Calculated properties

[AM05] copper(II) sulfate (Pnma) (remark: in its own antiferromagnetic order): net magnetization = 0.00 μB per atom
[HSE06+D3] HoIr (Pm-3m) (remark: in its own antiferromagnetic order; 4f moments left out): net magnetization = 0.00 μB per atom
[optB86b-vdW] O'3-sodium nickel oxide (C2/m): net magnetization = 0.25 μB per atom
[DFT (LDA)] monoclinic WO2 (P21/c): net magnetization = 0.00 μB per atom
[r2SCANh] Gd(NO3)(OH)2 (P21) (remark: in its own antiferromagnetic order): net magnetization = 0.00 μB per atom
[revPBE] marcasite-type FeSe2 (Pnnm): net magnetization = 0.00 μB per atom
[DFT-r2SCAN] ZrAu2 (I4/mmm): net magnetization = 0.10 μB per atom
[r2SCANh] Nd3Ni13B2 (P6/mmm) (remark: in its own antiferromagnetic order; 4f moments left out): net magnetization = 0.00 μB per atom [experiment: Nd3Ni13B2 (phase not stated): saturation moment per atom = 0.381 μB (4.2 K, at 9 T)]